Computed values

At the optB88-vdW level, Ru_Si in Ni₃Si (space group Pm3̄m) (1 in 8) shows a density of states within about 0.4 eV of the Fermi level of 0.842 states/eV per atom, a spin polarisation near the Fermi level of -4.29 %, a net spin moment of the cell of 2.504 μB and a largest spin moment on one atom of 0.939 μB.

According to GGA-PBEsol, YSc₂In₂N₅ (space group I4/mmm) has a volume of 12 Å³ per atom.

According to GGA-PBEsol, the (100) surface of CaY3Zr2N6 (space group C2/m) (14.2 Å film) has a surface energy of 1.3 J/m².

According to HSE06+D3(BJ), a 2D sheet of VSnPtSe₆ (space group Cm) (1 layer) (remark: doubtful) has an electron affinity of 4.9 eV.

According to PET-MAD-S 1.6 (machine-learned potential), ZrTaSi (100) (space group P4/nmm) (5.7 Å film) has a surface energy of 2.5 J/m².

At the HSE level, Li₈Pb₃ (space group C2/m) (remark: doubtful: it includes the strain energy of another functional's geometry) shows an energy of formation of -0.4 eV per atom.

According to r²SCAN, Nb substituting for Zr in Zr2WGe2 (space group P4/mbm) (1 in 12) has a substitution energy of 1.0 eV.

At the SCAN+rVV10 level, a neutral B interstitial in V2Al (space group I4/mmm) (27-atom cell) shows a density of states within about 0.4 eV of the Fermi level of 0.805 states/eV per atom.

At the AM05 level, TiRhCo₄ (space group F4̄3m) shows a density of states within about 0.4 eV of the Fermi level of 1.292 states/eV per atom, a spin polarisation near the Fermi level of -56.79 % and a largest spin moment on one atom of 1.496 μB.

According to r²SCAN+SOC, the (100) surface of V5Ru2 (space group C2/m) (4.6 Å film) (remark: doubtful: it includes the strain energy of another functional's geometry) has a surface energy of 3.4 J/m².

According to r²SCAN, MgLaPdSi₂ (100) (space group I4̄m2) (6.3 Å film) has a surface energy of 1.5 J/m².

According to LDA, the (100) surface of SnTe5 (space group P2/m) (21.9 Å film) has a work function of 5.3 eV.